Calculated properties

formula  space group  functional  BaWO4–SrWO4 mixing energy (I41/a endmembers as reference) [meV/atom]
BaSrW2O8  I-4  WC  9.907